DFT results

Within PET-OMat-S (machine-learned potential), Nb₄SiC₂P in P6̄m2 is found to have a volume of 14.0 A^3/atom.